First-principles data

HSE06 on r2SCAN geometries gives an O atom (bonded to 1 Ga and 3 Zn at 1.88 to 2.07 Å) in a-Ga-Zn-O (cation ratio Ga:Zn = 1:5) (quenched structure 5, no defects) (remark: such values missed their lab check; a learned potential made the glass) a ¹⁷O quadrupole coupling constant (C_Q) of -2.76 MHz. r2SCAN predicts that an O atom (bonded to 1 In and 3 Ga; 2.97 Å from the defect) at an O vacancy holding one H (charge -1; as H on metal; the missing O was bonded to 3 Ga; nearest metals Ga at 1.8 Å, Ga at 1.8 Å, Ga at 2.6 Å, Ga at 3.4 Å and Ga at 3.5 Å) in a-In-Ga-O (cation ratio In:Ga = 1:5) (remark: such values missed their lab check; a learned potential made the glass; metals trap two of the electrons, and in HSE06 such forms are almost never as stable as charge +1; includes a lasting rearrangement of the glass) has a ¹⁷O quadrupole coupling constant (C_Q) of 3.32 MHz and a quadrupole asymmetry parameter η of 0.34. r2SCAN gives an O atom (bonded to 3 Ga at 1.85 to 1.89 Å) in a-Ga-Zn-O (cation ratio Ga:Zn = 1:1) (quenched structure 6, no defects) (remark: such values missed their lab check; a learned potential made the glass) a ¹⁷O quadrupole coupling constant (C_Q) of 6.35 MHz and a quadrupole asymmetry parameter η of 0.28. LAK on r2SCAN geometries gives an O atom (neighbours Ga at 1.92 Å (which has 4 O), Zn at 1.95 Å (3 O), Zn at 2.00 Å (4 O), Ga at 2.12 Å (5 O); 2.38 Å from the defect) at an O vacancy holding two H (charge 0; as two H on metals; the missing O was bonded to 2 Ga and 1 Zn; nearest metals Ga at 2.0 Å, Zn at 2.0 Å, Ga at 2.3 Å, Ga at 3.2 Å and Ga at 3.2 Å) in a-Ga-Zn-O (cation ratio Ga:Zn = 2:1) (remark: such values missed their lab check; a learned potential made the glass; the sign means little, as η is near 1) a ¹⁷O quadrupole coupling constant (C_Q) of -2.39 MHz and a quadrupole asymmetry parameter η of 0.97.